Simulation summary

With PBEsol, we obtain for MnP-type platinum monogermanide (space group #62) (r²SCAN geometry, b < a < c setting) a mean Fermi velocity of 7.16 ×10⁵ m/s. Calculations on Li2LaTa2O7 (space group #139) (r²SCAN geometry) with PBEsol yield a mean Fermi velocity of 5.05 ×10⁵ m/s. Calculations on TiCu4 (space group Pnma) (r2SCAN structure, axes b < a < c) with PBEsol yield a mean Fermi velocity of 3.43 ×10⁵ m/s. Calculations on La4CoCd (space group #216) (r²SCAN geometry) with r²SCAN yield a mean Fermi velocity of 1.77 ×10⁵ m/s. With r²SCAN, we obtain for CsCl-type RhIn (space group Pm-3m) (r2SCAN structure) (remark: the lattice has imaginary phonons at 295 K in one or more functionals) a mean Fermi velocity of 6.98 ×10⁵ m/s. Calculations on ScRhGe (space group #189) (r²SCAN geometry) with LAK yield a mean Fermi velocity of 6.31 ×10⁵ m/s. With LAK, we obtain for CaIrSi3 (space group #107) (r²SCAN geometry) a mean Fermi velocity of 6.39 ×10⁵ m/s. With r²SCAN, we obtain for LaNi2B2C (lanthanum nickel borocarbide) (space group #139) (r²SCAN geometry) a mean Fermi velocity of 5.27 ×10⁵ m/s. Calculations on Y2Ir3Si5 (space group #72) (r2SCAN-optimized geometry with lattice parameters c < a < b) with r²SCAN yield a mean Fermi velocity of 3.85 ×10⁵ m/s. Calculations on FeB-type YPt (relaxed using the r2SCAN functional, b the shortest axis and a the longest) with LAK yield a mean Fermi velocity of 4.99 ×10⁵ m/s. Calculations on IrGe4 (space group #152) (r²SCAN geometry) with r²SCAN yield a mean Fermi velocity of 3.60 ×10⁵ m/s. Calculations on LuNi4As2 (space group #136) (r²SCAN geometry) with r2SCAN with spin–orbit coupling yield a mean Fermi velocity of 2.99 ×10⁵ m/s. With LAK, we obtain for Hf5NiSb3 (space group #193) (r²SCAN geometry) a mean Fermi velocity of 4.01 ×10⁵ m/s. With HSE06, we obtain for LaAg3Al2 (space group #191) (r²SCAN geometry) a mean Fermi velocity of 6.71 ×10⁵ m/s. With r2SCAN with spin–orbit coupling, we obtain for Hg (space group Im-3m) (r2SCAN structure) (remark: the lattice has imaginary phonons at 295 K in one or more functionals) a mean Fermi velocity of 12.4 ×10⁵ m/s. Calculations on MgGa2 (space group #194) (r²SCAN geometry) with PBEsol yield a mean Fermi velocity of 9.59 ×10⁵ m/s. With LAK, we obtain for NaTl-type LiZn (r²SCAN geometry) a mean Fermi velocity of 11.6 ×10⁵ m/s. With PBEsol, we obtain for Al2Ti (space group #65) (DFT-r2SCAN optimised structure, a0 < c0 < b0) a mean Fermi velocity of 4.45 ×10⁵ m/s. With PBEsol, we obtain for AuGa (space group Pnma) (r2SCAN structure, axes b < a < c) a mean Fermi velocity of 10.5 ×10⁵ m/s. With r2SCAN with spin–orbit coupling, we obtain for LuNiC2 (space group Amm2) (r2SCAN structure, axes a < b < c) (remark: the lattice has imaginary phonons at 295 K in one or more functionals) a mean Fermi velocity of 4.94 ×10⁵ m/s. Calculations on Zr2Cu (space group C2/m) (r2SCAN structure, axes b < c < a) with r²SCAN yield a mean Fermi velocity of 2.89 ×10⁵ m/s. Calculations on theta-CuGa2 (r²SCAN geometry) with LAK yield a mean Fermi velocity of 12.8 ×10⁵ m/s. Calculations on β-ZrNiH (space group #63) (DFT-r2SCAN optimised structure, a0 < c0 < b0) with LAK yield a mean Fermi velocity of 4.77 ×10⁵ m/s. Calculations on LaNi2Si (space group #166) (r²SCAN geometry) with r2SCAN with spin–orbit coupling yield a mean Fermi velocity of 5.88 ×10⁵ m/s. With HSE06, we obtain for B2 ScZn (space group Pm-3m) (r2SCAN structure) a mean Fermi velocity of 6.33 ×10⁵ m/s. With r2SCAN with spin–orbit coupling, we obtain for La3Ir2 (space group #148) (r²SCAN geometry) (remark: the structure isn't fully relaxed) a mean Fermi velocity of 1.94 ×10⁵ m/s. With PBEsol, we obtain for Lu6Ni2Sn (space group Immm) (r2SCAN structure, axes a < b < c) a mean Fermi velocity of 1.85 ×10⁵ m/s. With LAK, we obtain for δ-Ni5Ga3 (r2SCAN-optimized geometry with lattice parameters c < a < b) a mean Fermi velocity of 4.32 ×10⁵ m/s. Calculations on NaAuSn (space group Pnma) (r2SCAN structure, axes b < a < c) with r2SCAN with spin–orbit coupling yield a mean Fermi velocity of 7.65 ×10⁵ m/s. With LAK, we obtain for Ni2Ga3 (space group #164) (r²SCAN geometry) a mean Fermi velocity of 8.47 ×10⁵ m/s. With PBEsol, we obtain for NbNiB (space group #63) (r2SCAN-optimized geometry with lattice parameters c < a < b) a mean Fermi velocity of 3.60 ×10⁵ m/s. Calculations on La2Rh3Si5 (space group Ibam) (r2SCAN structure, axes c < a < b) with PBEsol yield a mean Fermi velocity of 3.09 ×10⁵ m/s.